DFT results

Calculations on a Zn atom (bonded to 3 O; to 4 O without the defect; 2.48 Å from the defect) at an O vacancy holding two H (charge +2; as one H on metal and a hydroxyl; the missing O was bonded to 1 In, 1 Ga and 1 Zn; nearest metals In at 2.0 Å, Ga at 2.0 Å, Zn at 2.5 Å, Zn at 2.9 Å and Ga at 2.9 Å) in amorphous InGaZnO4 generated with a cooling rate of 3 K/ps with LAK on r2SCAN geometries (remark: such values missed their lab check; a learned potential made the glass) yield an electric quadrupole interaction constant C_Q(⁶⁷Zn) of 59.6 MHz.